Formula	Symmetry	System	Functional	Remark	Magnetic moment per atom [μ_B/atom]
Ca3TiCAs2	P-6m2	at 4 GPa	PBE	not the ground state	0.17